DFT results

According to HISS, a neutral Y vacancy in Y2CuGeBi [P63/mmc] (30-atom cell) has a density of states N(E) averaged over approximately E_F ± 0.4 eV of 0.275 states/eV per atom. According to r2SCAN meta-GGA, the Al2CuSe4 (1 0 1) surface [#121] (9.5 Å film) has a density of states N(E) averaged over approximately E_F ± 0.2 eV of 0.760 states/eV per atom. According to DFT (PBEsol), a neutral Rh vacancy (site 3 of 3) in Sc6Rh5Ge [Immm] (24-atom cell) has a density of states N(E) averaged over approximately E_F ± 0.4 eV of 0.556 states/eV per atom. At the PET-OMat-S (machine-learned potential) level, a neutral vacant uranium site in ULi2N2 [#164] (30-atom cell, from the pure elements) shows a formation energy E_f of 0.5 eV. According to r2SCAN meta-GGA, the GaNi7As2 (1 0 0) surface [#139] (7.2 Å film) (remark: doubtful: the cells may differ in a second way, such as a distortion that only some of them made, so their differences needn't come from the stated change) has a surface energy σ of 1.6 J m-2. At the r²SCAN+SOC level, AgAuSr [#62] (remark: doubtful: it includes the strain energy of another functional's geometry) shows an enthalpy of formation of -0.6 eV per atom. At the SG4 level, a substitutional germanium impurity at the silicon site in A15 Nb3Si (1 in 8) (remark: doubtful: it includes the strain energy of another functional's geometry) shows an energy of substitution of 0.3 eV. At the TM level, a neutral vacant potassium site (site 1 of 2) in alpha-ZnK2Br4 (28-atom cell) shows a calculated width of the largest electronic gap close to E_F of 4.013 eV and a calculated electronic gap between occupied and empty levels of 0.000 eV. At the HSE06 hybrid DFT level, the ordered In0.25Ga0.25Al0.5P (1 0 0) surface [#121] (13.9 Å film) shows a calculated E_g (direct) of 2.015 eV. At the DFT-LDA level, a (110)-oriented film of BiMnO4 (about 8 Å thick (on the ordered crystal's own axes), with S for the outermost O) shows a work function of 5.3 eV. According to optB88-vdW, Ta2Si3C5 [#8] (remark: doubtful: it includes the strain energy of another functional's geometry) has an enthalpy of formation of 0.0 eV per atom. At the r2SCAN meta-GGA level, Al2CuAg2 [#166] shows a length of lattice vector a of 2.863 Å and a c of 32.53 Å.